Task: estimate the r2SCAN result for Mg7Ag in P-6m2, no. 187.
Answer: crystallographic density D_x 2.73 g/cc, energy relative to competing phases 29 meV atom⁻¹, atomization energy per atom 1.90 eV/atom and DOS(E_F) 0.32 per eV per atom

Task: estimate the r2SCAN+rVV10 result for NiFeSe2 in Pmma, no. 51.
Answer: crystallographic density D_x 6.72 g/cc and atomization energy per atom 4.10 eV/atom

Q: What does r2SCAN give for Th6Mn23-type Zr6Fe23 in Fm-3m, no. 225?
A: The crystallographic density D_x is 7.50 g/cc, the energy relative to competing phases is 4 meV atom⁻¹, the atomization energy per atom is 5.01 eV/atom and the DOS(E_F) is 0.58 per eV per atom.

Q: What does r2SCAN+U give for Li2VTe2O9 in P-1, no. 2?
A: The crystallographic density D_x is 4.59 g/cc and the energy relative to competing phases is 22 meV atom⁻¹.

Q: What does PBE give for L12 TiPt3 in Pm-3m?
A: The crystallographic density D_x is 17.09 g/cc, the energy relative to competing phases is -78 meV atom⁻¹, the atomization energy per atom is 6.33 eV/atom and the DOS(E_F) is 0.28 per eV per atom.

Task: estimate the r2SCAN+rVV10 result for wolframite-type GaTaO4.
Answer: crystallographic density D_x 8.28 g/cc, energy relative to competing phases -25 meV atom⁻¹ and atomization energy per atom 6.54 eV/atom

Q: What does r2SCAN give for LiCu2Ga in P6_3/mmc, no. 194?
A: The crystallographic density D_x is 6.16 g/cc, the energy relative to competing phases is 88 meV atom⁻¹, the atomization energy per atom is 3.16 eV/atom and the DOS(E_F) is 0.36 per eV per atom.

Q: What does r2SCAN give for Ba2NiUO6 in Fm-3m, no. 225?
A: The crystallographic density D_x is 7.66 g/cc and the atomization energy per atom is 6.07 eV/atom.